DFT results

According to RPBE ΔSCF on r²SCAN+rVV10 geometries, a C atom (in C8H10O2Ru; bonded to 2 H, C and Ru; one of 2 alike) of the adsorbed product of the step Ru(dmbd)(CO)3 → Ru(dmbd)(CO)2* + CO* (dmbd = 2,3-dimethylbutadiene) on bare Al(111) (coverage 0.91 per nm²) (remark: not checked against measurements; the product may have lower forms) has a core-level C 1s binding-energy shift (relative to C bonded to 2 H, C and Ru in gaseous Ru(dmbd)(CO)3, after adding the adsorbate-free surface's work function) of -1.59 eV.

At the transition-state theory on optB88-vdW//r²SCAN+rVV10 level, the reaction Hf(NMe2)4 → Hf(NMe2)3* + NMe2* (Hf(NMe2)4 = tetrakis(dimethylamido)hafnium) at a full inhibitor layer of ethanol (bound by EtOH + OH* → C2H5O* + H2O; 5.6 per nm²) on Cu<sub>2</sub>O(100) with a bridging OH density of 5.6 nm⁻², as a model of the native oxide on Cu (surface cell area 1.43 nm², p = 10 Pa) (remark: not checked against measurements; a surface atom is drawn up, over an unknown barrier; from a constrained structure, not a true saddle; with estimated vibrations) shows a log10 of the forward rate constant from the adsorbed state (s⁻¹) at 250 °C of -32.0.

At the r2SCAN level, rock salt Al0.83Sc0.17N with compensating vacancies on 4.17% of the cation sites and compensating vacancies on 4.17% of the N sites (stress-free, one quasi-random Al38Sc8N46 cell) shows an a-axis length of 4.142 Å.

According to r²SCAN-D4//ωB97X-D3(BJ), gaseous CHF2CH2 (name: 2,2-difluoroethyl radical) (remark: not checked against measurements) has a vertical ionization energy of 10.39 eV, an adiabatic IE with rearrangement upon ionization of 7.59 eV, a vertical first electron affinity of 0.55 eV, an adiabatic electron affinity (AEA) with the anion as a loose complex of fragments of 1.65 eV and an anion VDE (anion is a weakly bound complex of fragments) of 3.98 eV.

At the HSE06 ΔSCF on r²SCAN+rVV10 geometries level, an S atom (bonded to 2 H, and to Al of the surface; donating an H bond to O) of intact adsorbed H2S on pristine α-Al<sub>2</sub>O<sub>3</sub>(0001) (surface coverage 0.73 nm⁻²) (remark: not checked against measurements; at best metastable, as a reacted form is lower) shows a S 2p3/2 chemical shift referenced to the sulfur atom bonded to 2 H in the free H<sub>2</sub>S molecule of -0.14 eV.

At the HSE06 on r²SCAN+rVV10 geometries level, wurtzite AlN with 4.17% Yb on the cation sublattice (σ = 0, Al<sub>46</sub>Yb<sub>2</sub>N<sub>48</sub> SQS (one configuration), lowest path found for P reversal of 48 f.u., no constraint on the path) (remark: not checked against measurements) shows a polarization switching barrier of 82.0 meV per formula unit.

At the RPBE on r²SCAN geometries level, the intrinsic SF on (111) in gold (Fm-3m, cubic) (3% compressive strain normal to the plane, including the work done against the constant normal stress) (remark: not checked against measurements) shows a fault energy per unit area of 56.3 mJ/m².

According to LDA, monoclinic ZrO<sub>2</sub>, space group P21/c, doped with bismuth (18.8% of cation sites) and containing 4.69% compensating oxygen vacancies (zero stress, one Zr<sub>26</sub>Bi<sub>6</sub>O<sub>61</sub> special quasirandom structure (SQS)) (remark: not checked against measurements) has a short lattice constant of the pseudocubic cell of 5.168 Å, an intermediate pseudo-cubic cell parameter of 5.245 Å and a pseudocubic long-axis length of 5.304 Å.

According to rev-vdW-DF2//r²SCAN+rVV10, the reaction AsH3(g) → AsH2* + H* (dissociative adsorption) at the two atoms of one dimer (bare Si and bare Si) on clean Si(001)-2×1, with one P atom in the nearest like top site that isn't bonded to the site (2.36 nm² cell) (remark: not checked against measurements; the adsorbed state is at another site) has an adsorption energy before reaction (negative if bound) of -0.87 eV.

According to HSE06-D3//r²SCAN+rVV10, Ta(NMe2)5 adsorbed on bare monoclinic HfO2(-111) (undissociated, 0.76 molecules/nm²) (remark: not checked against measurements; partly dissociated, with a bond stretched by over 18%) has an adsorption energy, negative when adsorption is favourable of -2.80 eV.

According to ωB97M-V/SMD//B3LYP-D4, the fourth intermediate in the aqueous cleavage of the Si-N bond of Si(NH2)3-N(SiH3)2 (a cluster model of silicon nitride) by two HF (3 further explicit waters, etchant at 1 mol/L, its parts already together, associative path; at this point: adduct) has a Wiberg bond index of the Si–N bond to the leaving group of 0.39, an IAO partial charge of the central Si of 1.78 e and a partial charge on the leaving nitrogen from intrinsic atomic orbital analysis of -1.08 e.

At the r2SCAN level, polar orthorhombic (Pca21) HfO2 with Ca on 6.25% of the cation sites and Mo on 6.25% of the cation sites (stress-free, one quasi-random Hf28Ca2Mo2O64 cell, uniform polarization reversal through the tetragonal structure) (remark: the same calculation in r2SCAN+rVV10 missed its lab check; real films switch at far lower fields) shows an E<sub>c</sub>,int from the path's maximum slope, forward direction of 7.8 MV/cm and an intrinsic coercive field for backward switching, from the steepest slope of the energy path of 9.2 MV/cm.

At the r2SCAN level, wurtzite GaN with 16.7% Y on the cation sublattice ((0001) growth plane, +2% biaxial strain, disorder represented by a single quasi-random Ga<sub>40</sub>Y<sub>8</sub>N<sub>48</sub> supercell) (remark: not checked against measurements) shows a clamped static relative permittivity perpendicular to the c axis of 11.32 and an ε<sub>33</sub>^S (static) of 13.42.

According to PBEsol ΔSCF on HSE06 geometries, a Si atom (bonded to 1 H at 1.71 Å and 4 Si at 2.35 to 2.54 Å; bonded to the added H; 3.6 Å into the Si from the interface) at interstitial H (charge -1; 3.0 Å into the Si from the interface) in a stack of SiO<sub>2</sub>/Si(111) stack (remark: atoms' shifts narrowly missed their lab check; one small model of the interface; the frozen core made Si's shifts 12% too large in test molecules) has a Si 2p core-level shift relative to the same atom in the defect-free structure of -0.45 eV, an initial-state component of the Si 2p CLS vs. the same atom in the defect-free cell of -0.45 eV and a contribution of final-state screening to the silicon 2p XPS shift compared with the same atom without the defect of 0.00 eV.

At the ωB97M-V//ωB97X-D3(BJ) level, the gas-phase fragmentation of CHF<sub>2</sub>⁺ to F⁺ and neutral CHF (remark: not checked against measurements) shows a D(0 K) of 13.62 eV.

According to scalar-relativistic r²SCAN, a free pair of neutral titanium and molybdenum atoms (lowest state found, E(AB) − E(A) − E(B)) (remark: not checked against measurements; r2SCAN's free Ti atom has a configuration that isn't the lowest in CCSD(T)) has an interatomic potential at 0.9 Å of 173.1 eV, an interatomic potential at 1 Å of 101.7 eV, an interatomic potential at 1.1 Å of 59.82 eV, an interatomic potential at 1.2 Å of 34.40 eV, an interatomic potential at 1.3 Å of 18.72 eV and an interatomic potential at 1.4 Å of 9.222 eV.

At the LAK on r²SCAN geometries level, an O atom (bonded to 2 Ga and 1 Zn; to 1 In, 2 Ga and 1 Zn without the defect; 3.46 Å from the defect) at interstitial H (charge -1; as a hydroxyl; nearest metals Zn at 2.5 Å, Ga at 2.5 Å, Ga at 2.6 Å, Ga at 2.8 Å and Ga at 3.2 Å) in amorphous indium gallium zinc oxide with an atomic ratio of In:Ga:Zn = 2:3:1 (remark: such values missed their lab check; a learned potential made the glass; metals trap two of the electrons, and in HSE06 such forms are almost never as stable as charge +1) shows a nuclear quadrupole coupling constant C_Q of ¹⁷O of 4.26 MHz.

According to transition-state theory on r²SCAN+rVV10, MoO2Cl2 adsorbed on a full inhibitor layer of trichloro(propyl)silane (bound by Si(nPr)Cl3 → SiC3H7Cl2* + Cl*; 1.7 per nm²), less one molecule per cell, on bare (100) face of TiN (1.78 nm² surface unit cell) (remark: not checked against measurements; its electronic state is in doubt; with estimated vibrations) has an E<sub>a</sub>(molecular desorption, 400 °C) in the Arrhenius rate law of 4.24 eV, a log10(A<sub>des</sub> / s⁻¹) for molecular desorption at 400 °C of 19.1, a base-10 logarithm of the rate constant for desorption of the intact molecule in s⁻¹ at 250 °C of -21.7, a base-10 logarithm of the rate constant for desorption of the intact molecule in s⁻¹ at 400 °C of -12.6 and a base-10 logarithm of the rate constant for desorption of the intact molecule in s⁻¹ at 550 °C of -6.8.

According to r²SCAN-D4//ωB97X-D3(BJ), the gas-phase EI fragmentation pathway AsCl<sub>2</sub>(SH) + e⁻ → [AsCl<sub>2</sub>]⁺ + SH + 2e⁻ (remark: not checked against measurements) has a thermodynamic threshold energy at 0 K of 11.10 eV.

According to r²SCAN+rVV10, the reaction SiH4(g) + H* → SiH3* + H2(g) (exchange with a surface group; the molecule's Si atom gives one of its own H atoms to the leaving group, and takes the surface's) at a surface Ge atom on hydrogen-passivated germanium (110) surface (surface cell area 1.36 nm²) has a minimum possible magnitude of the imaginary frequency at the saddle point of 1036 cm^-1.

At the RPBE//rev-vdW-DF2 level, Al(dmap)Cl adsorbed on Al/Ni-terminated NiAl(110) (dmap: 1-dimethylamino-2-propoxide) (remark: the same calculation in rev-vdW-DF2 missed its lab check) shows a formation energy (against Al(s), CH4(g), H2O(g), NH3(g), HCl(g) and H2(g)) of 2.71 eV.

According to r²SCAN+rVV10//rev-vdW-DF2, the surface step ScI₃* + AlCl₂* → AlCl₂I* + ScI₂* on the Al/Sc-terminated (111) face of Al₃Sc (remark: the same calculation in rev-vdW-DF2 missed its lab check; the barrier may be too low, as DFT didn't follow the whole path; a lower minimum lies just before the saddle; the top lies below the separated reactants or products) has an activation barrier from reactants adsorbed at infinite separation of 0.45 eV.

At the HSE06 + Boltzmann transport with a constant mean free path level, Zr5Pt3 (P63/mcm) (r2SCAN structure) (remark: not checked against measurements) shows an orbital magnetoresistance with the field perpendicular to the current (three-axis average, field × mean free path = 100 T nm) of 3.6 %, an orbital magnetoresistance with the field perpendicular to the current (three-axis average, field × mean free path = 1000 T nm) of 63 %, an orbital contribution to the longitudinal magnetoresistance at Bλ = 100 T nm, averaged over x, y and z of 1.7 % and an orbital contribution to the longitudinal magnetoresistance at Bλ = 1000 T nm, averaged over x, y and z of 16 %.

At the ωB97M-V/SMD//B3LYP-D4 with no outer waters level, Hg(NH<sub>2</sub>OH)(H<sub>2</sub>O)<sub>5</sub>²⁺ (aq) (distorted octahedral, singlet, ligand bound by 1 amine N, protonated at O on N; ligand, in any protonation state: hydroxylamine) shows an energy of the highest occupied molecular orbital of -10.716 eV, a LUMO energy (may be a diffuse state) of -0.246 eV, a ΔE<sub>solv</sub> (continuum model) of -893.9 kJ mol⁻¹ and a μ about the COM of 5.51 D.